DFT results

Compound	Case	Functional	Remark	Stable charge state at the a-InGaZnO<sub>4</sub> VBM [e]	Defect charge state with the Fermi level at the conduction band edge of amorphous InGaZnO<sub>4</sub> [e]
an O vacancy near the interface of amorphous SiO2 on amorphous InGaZnO4	6.4 Å into the amorphous InGaZnO4 from interface 1	HISS	one site in one model; shallow levels aren't counted; a nearby site is lower; a lower state of another sort isn't counted; a lower structure may be missing	2	0.00